DFT results

Formula; Symmetry; Case; Functional; Remark; Absorption onset (α = 1 μm⁻¹) [eV]
Ba2 Nb2 O7; Cmcm; gap: own, wavelength: 589, thickness: 500; r2SCAN with independent particles and r2SCANh's gap, where absorption reaches 1 per μm; 0.46 eV above the gap; 4.24